MnNa6P4 [P6_3mc, hexagonal] by PBE → cell parameter a 9.043 Å, c 7.046 Å
Ag2Se [Fm-3m, cubic] by PBE → lowest zone-center optical phonon frequency (negative if imaginary) 38.89 cm-1
WMoSe2Te2 [P3m1] by PBE+D3(BJ) → m_e* 0.45 m_e
AlNaSi2O6 jadeite, (001) biaxial strain, ε_∥ = +1.5%, ε_⊥ = 0 by mBJ → orientationally averaged effective hole mass (harmonic average) 3.485 m_e
NbP [I4_1md, tetragonal] by PET-MAD-S 1.6 (machine-learned potential) → lowest zone-center optical phonon frequency (negative if imaginary) 177.3 cm-1
W4S5Se3 [Pm, monoclinic] by LDA → orientationally averaged effective hole mass (harmonic average) 0.761 m_e
CsCl [F-43m, cubic] by PBEsol → static dielectric constant 3.7 [lab value: CsCl (phase not stated): static permittivity 7.2 (single crystal, low frequency)]
alpha-AlLiO2, (0001) biaxial strain, ε_∥ = +2.4%, ε_⊥ = 0 by PBEsol → lowest zone-center optical phonon frequency (negative if imaginary) 225.3 cm-1, mean high-frequency relative permittivity 3.155